Calculated properties

| Compound | Method | Remark | ΔE_f (vs. CH4(g), NH3(g), H2(g)) [eV] |
|---|---|---|---|
| CH2N on Al/Rh-terminated RhAl(110) | RPBE//rev-vdW-DF2 | the same calculation in rev-vdW-DF2 missed its lab check | 2.00 |